Computed values

monoclinic Sr<sub>2</sub>ZnO<sub>2</sub>Br<sub>2</sub> (C2/m, No. 12) ((100) in-plane biaxial strain of -0.5%) was studied in DFT (PBEsol), where its lowest optical phonon at the zone centre (negative if imaginary) equals 61.63 cm⁻¹, its mean electronic relative permittivity equals 3.900 and its long-wavelength refractive index (mean over directions) equals 1.975.
Within hybrid DFT (HSE06), rhombohedral NaGdSe<sub>2</sub> (R-3m, No. 166) is found to have a lowest optical phonon at the zone centre (negative if imaginary) of 105.5 cm⁻¹.